Computed values

| formula | space group | theory | mass density [g/cm³] | energy relative to competing phases [meV atom⁻¹] | atomization energy per atom [eV/atom] | N(E_F) [per eV per atom] |
|---|---|---|---|---|---|---|
| ScCu3 | Pm-3m, No. 221 | DFT-r2SCAN | 6.85 | 208 | 3.95 | 0.61 |